When LiThSb2 (I4/mmm) is calculated with r²SCAN, from the Fermi surface, the mean free-carrier plasma frequency ωpl is 3.28 eV.

When HfVTe (P4/nmm, no. 129) is calculated with r²SCAN, the modulus of rigidity is 31 GPa and the E-modulus is 75 GPa.

We ran HSE06 with spin-orbit coupling where it matters, at 300 K on CdTc2O8 (P-3m1) and found that its hole density-of-states effective mass (HSE06) is 12.07 m_e.

When scheelite-type RbOsO4 (double counting: following, kelvin: 600) is calculated with r²SCAN+DMFT at 600 K, the magnetic-ion contribution to the states at the poorer edge of the DMFT gap (0 if there is no gap or a wide band sets it) is 0.00 %.

When KCuAl2Te4 (I4_1/acd, no. 142) is calculated with r²SCAN, the E_f is -0.59 eV per atom.

When the (101) surface of Zn2SnSiN4 (I-4) is calculated with r²SCAN (remark: may be polar), the surface energy per unit area is 2.43 J/m2.

We ran r²SCANh on LiReO4 (lithium perrhenate) (I4_1/a, no. 88) and found that its magnetic moment is 0.00 Bohr magnetons per atom.

When ordered Zn6Ga0.5Al1.5Sb4Te5 (P1, no. 1) (gap: HSE06, wavelength: 1550, height: 310) is calculated with MPB, on r²SCAN+rVV10 with the gap of HSE06, the smallest distance between the centers of two waveguides for 1550 nm light is 1176 nm.

We ran HSE06 on Li16Al4SiTe12 (I23) and found that its theoretical band gap is 2.59 eV.

We ran r²SCAN on BaThIr2Si6 (P4mm, no. 99) and found that its bulk modulus is 125 GPa.

We ran r²SCAN on PrNiZnAl3 (P-6m2, no. 187) and found that its D_calc is 5.51 g/cm^3, its decomposition energy ΔEd (compound minus competing phases) is 63 meV atom⁻¹ and its total density of states (TDOS) at EF is 0.29 per eV per atom.

When ZrNb2 (P63/mmc) is calculated with r²SCAN+D4, the E_f is 0.03 eV per atom.

We ran r²SCAN on a (10-14) slab of CaAgI3 (R-3, no. 148) and found that its surface energy per unit area is 0.14 J/m2.

We ran r²SCAN on V2SiO5 (Fddd, no. 70) and found that its bulk modulus is 201 GPa.

We ran r²SCAN+rVV10 on ZnIn6SiAs2Se9 (P3m1, no. 156) and found that its low-frequency dielectric constant is 9.3.

We ran r²SCAN on a (0001) slab of Ir2B (P6_3/mmc, no. 194) and found that its surface energy per unit area is 2.06 J/m2.

We ran r²SCAN+rVV10 on MgAl2SiN4 (P21) and found that its E_f is -1.53 eV per atom.

We ran HSE06 on CrMoF6 (R-3, no. 148) (temperature: 300) (remark: without scattering by spins) and found that its highest principal lattice thermal conductivity at 300 K from the Peierls–Boltzmann equation with the HSE06 hybrid functional is 9.57 W m-1 K-1, its mean phonon thermal conductivity κph at 300 K for isotopically pure material (Boltzmann transport, HSE06) is 7.58 W m-1 K-1, its a-axis lattice thermal conductivity at 300 K (BTE, HSE06) is 6.53 W m-1 K-1, its BTE-calculated LTC along the b axis at 300 K using HSE06 is 6.53 W m-1 K-1 and its BTE-predicted c-direction phonon thermal conductivity κph at 300 K in HSE06 is 9.57 W m-1 K-1.

We ran Boltzmann equation in PET-OMat, on a structure that the potential relaxed and DFT didn't, with Na's mass set to 107.9 on NaFeO2 (R-3m) (temperature: 300, mass of: Na, mass: 107.9) and found that its relative coherence contribution to the lattice thermal conductivity at 300 K (BTE, machine-learned potential, mass of one element modified) is 2.41 %, its relative contribution of four-phonon processes to the scattering of heat-carrying modes at 300 K, from the Boltzmann transport equation with a machine-learned potential and one element's atomic mass modified is 12.1 %, its mean free path above which phonons carry half of the heat at 300 K (Boltzmann transport equation, machine-learned potential, altered mass for one element) is 22.6 nm, its lattice thermal conductivity along the a axis at 300 K from the Boltzmann transport equation using a machine learning interatomic potential, with the mass of one element altered is 9.75 W m-1 K-1, its κL along b at 300 K (BTE, MLIP, one element's mass modified) is 9.75 W m-1 K-1 and its κ_lat,c (300 K, BTE, ML potential, mass substitution on one element) is 7.40 W m-1 K-1.

We ran r²SCAN with the gap of HSE06, with independent particles on Li2CaTiO4 (I-42m, no. 121) and found that its largest principal value of the long-wavelength refractive index n∞ is 1.86 and its WDD single-effective-oscillator energy Eo is 10.0 eV.

When Pd16S7 (I-43m, no. 217) (spin-orbit: if heavy) is calculated with r²SCAN, the phonon-limited resistivity at 300 K along the most conductive direction (r2SCAN, with any spin-orbit correction) is 187.32 μΩ·cm, the resistivity along the most resistive direction divided by that along the least resistive (r²SCAN, any spin-orbit correction included) is 1.00, the resistivity due to phonon scattering at 77 K, calculated with Ziman's formula is 34.53 μΩ·cm, the phonon-limited TCR at 300 K (r2SCAN, including any SOC correction) is 0.357 % per K, the τ_Drude (300 K, r2SCAN, SOC-corrected where applicable) is 7.3 fs and the plasma frequency (r2SCAN, with any SOC correction) is 1.89 eV.

We ran G0W0@r²SCAN on NaSrGe2O6 (Fm-3m, no. 225) and found that its quasiparticle band narrowing at the Fermi energy (G₀W₀ on top of r²SCAN) is 8 %, its occupied bandwidth from G₀W₀ on top of r²SCAN is 11.98 eV and its quasiparticle residue ZF at the Fermi surface in G₀W₀ starting from r2SCAN is 0.47.

We ran r²SCAN on YTh2H6 (Cmmm, no. 65) and found that its magnetic moment is 0.00 Bohr magnetons per atom.

We ran r²SCAN on a (311) slab of HfZrCu (Fmmm, no. 69) and found that its surface energy per unit area is 1.81 J/m2.

We ran r²SCAN on TiSn3O8 (Cmmm, no. 65) and found that its E_f is -2.21 eV per atom.

When Zr6N5 (C2/m, no. 12) (spin-orbit: if heavy) is calculated with linear response in r²SCAN, the electron-phonon mass enhancement parameter λ is 0.62.

We ran r²SCAN+rVV10 on GeAsTe (Pnna, no. 52) (temperature: 300) and found that its r2SCAN BTE lattice thermal conductivity along c at 300 K is 0.54 W m-1 K-1.

We ran r²SCAN on kyanite-type Al2GeO5 (temperature: 300) and found that its r2SCAN BTE lattice thermal conductivity along c at 300 K is 22.69 W m-1 K-1.

When Y2Cu2O5 (Pna21) is calculated with r²SCAN+U, the bulk modulus is 130 GPa.

When Ti2O3 (trigonal, R-3c) is measured, the formation enthalpy is -1521 kJ/mol (298 K). We ran r²SCAN+U on Ti2O3 (titanium sesquioxide) (P2_1/c, no. 14) and found that its E_f is -3.15 eV per atom.

We ran r²SCAN on LiBe2GaTe4 (I-42m, no. 121) and found that its modulus of rigidity is 26 GPa and its E-modulus is 65 GPa.

We ran r²SCAN+U+rVV10 on NiGeO3 (R-3, no. 148) and found that its modulus of rigidity is 108 GPa and its E-modulus is 278 GPa.